- CaB2C2 (I4/mcm), B and Ca on each other's sites, charge: 0: r²SCAN (remark: ends as another defect, in which an exchanged atom lies far from the site that it was given) defect formation energy E<sub>form</sub> of a closely spaced antisite pair 9.73 eV
- eta-Ni<sub>3</sub>Ti, (Ni_Ti + Ti_Ni) defect complex, charge: 0: r²SCAN defect formation energy E<sub>form</sub> of a closely spaced antisite pair 2.48 eV